{"compound": "bare Ni(111)", "system": "ordered monolayer of the thiol C11H25NS (R-SH → RS* + ½ H2, R = 11-aminoundecyl), 4.81 molecules per nm², 1 per cell", "method": "BEEF-vdW on rev-vdW-DF2 geometries", "remark": "not checked against measurements; uncertain by about 0.2 μB", "Δμ_spin of the ferromagnetic slab (coated − uncoated) [μB per molecule]": -0.4}
{"compound": "Co(0001) (clean surface)", "system": "ordered monolayer of the phosphonic acid C10H6F17O3P (R-PO(OH)2 → RPO3* + H2, R = 1H,1H,2H,2H-perfluorodecyl), coverage 2.72 molecules nm⁻², 1 per surface cell", "method": "r²SCAN+rVV10 on rev-vdW-DF2 geometries", "remark": "not checked against measurements; uncertain by about 0.2 μB", "Δμ_spin of the ferromagnetic slab (coated − uncoated) [μB per molecule]": 0.9}